formula, symmetry, functional, bulk modulus [GPa]
Mg4Pt2Au, R-3m, DFT (r2SCAN), 94
Ti2IrPtCu2Al2, "P-4m2, no. 115", DFT (r2SCAN), 188